DFT results

DFT (r2SCAN) predicts that lanthanum zinc titanate (Fm3̄m) has a heat of formation of -3.2 eV per atom.